Calculations on methoxo(methyl)bis(methylcyclopentadienyl)hafnium adsorbed on a full inhibitor layer of (dimethylamino)trimethylsilane (bound by SiMe3(NMe2) + H* → SiC3H9* + C2H7N; 2.5 per nm²) on OH-terminated amorphous HfO2 (6.7 OH nm⁻²) (1.19 nm² supercell) with ωB97M-V//r2SCAN+rVV10 (remark: not checked against measurements; includes a rearrangement of the surface; one patch of a glass that a learned potential made) yield a molecular adsorption energy (negative if bound) of -1.02 eV.

With optB88-vdW//r2SCAN+rVV10, we obtain for RuO4 adsorbed on a full inhibitor layer of 1,3-dimethylimidazol-2-ylidene (bound by IMe + H* → C5H9N2*; 0.7 per nm²) on methylated amorphous SiO2 (a model of SiOCH), with 2.8 Si-CH3 and 1.4 OH per nm² (1.45 nm² cell) (remark: not checked against measurements; one patch of a glass that a learned potential made; the slab may have a lower form) a molecular adsorption energy (negative if bound) of -0.53 eV.

With r2SCAN+rVV10, we obtain for methoxo(methyl)bis(methylcyclopentadienyl)hafnium adsorbed on a full inhibitor layer of (dimethylamino)trimethylsilane (bound by SiMe3(NMe2) → SiC5H14N* + ½ H2; 1.9 per nm²), less one molecule per cell, on bare ruthenium(0001) (1.57 nm² supercell) (remark: not checked against measurements) a molecular adsorption energy (negative if bound) of -1.41 eV.

Calculations on MoCl5 adsorbed on a full inhibitor layer of pyridine (bound by pyridine → C5H4N* + ½ H2; 4.7 per nm²), less one molecule per cell, on bare tungsten(110) (1.48 nm² supercell) with optB88-vdW//r2SCAN+rVV10 (remark: not checked against measurements; the inhibitors move aside, over an unknown barrier) yield a molecular adsorption energy (negative if bound) of -4.13 eV.

With optB88-vdW//r2SCAN+rVV10, we obtain for MoO2Cl2 adsorbed on a full inhibitor layer of pivalic acid (bound by tBuCOOH + NH2* → C5H9O2* + NH3; 3.4 per nm²), less one molecule per cell, on amorphous Si3N4 with 4.3 NH2 and 4.3 NH per nm² (1.16 nm² cell) (remark: not checked against measurements; one patch of a glass that a learned potential made; the slab has a lower form) a molecular adsorption energy (negative if bound) of -1.11 eV.